Computed values

| formula | space group | functional | result |
|---|---|---|---|
| La2MgPt3Ge4 | #115 | DFT-r2SCAN | NN Pt–Ge separation 2.50 Å; NN Mg–Ge separation 2.65 Å; NN La–Ge separation 3.31 Å |
| SrMn4S8 | #166 | DFT-r2SCAN | NN Mn–S separation 2.37 Å; NN Sr–S separation 2.97 Å |
| Sr3CaSn4O12 | #6 | DFT-r2SCAN | NN Sn–O separation 2.05 Å; NN Ca–O separation 2.39 Å; NN Sr–O separation 2.49 Å |
| Ra2CuBr6 | #14 | r2SCAN+U+rVV10 | NN Cu–Br separation 2.44 Å; NN Ra–Br separation 3.34 Å |
| CsAgYCl5 | #15 | r2SCAN+rVV10 | NN Ag–Cl separation 2.59 Å; NN Y–Cl separation 2.62 Å; NN Cs–Cl separation 3.39 Å |
| Pd8Zn3P2 | #65 | DFT-r2SCAN | NN Pd–P separation 2.38 Å; NN Pd–Zn separation 2.58 Å |
| KSe2I4 | #1 | r2SCAN+rVV10 | nearest-neighbour spacing d(Se–Se) 2.31 Å; nearest-neighbour spacing d(I–I) 2.84 Å; NN K–I separation 3.42 Å; NN K–Se separation 3.44 Å |
| FeP4O12 | #4 | r2SCAN+U | NN P–O separation 1.48 Å; NN Fe–O separation 1.96 Å |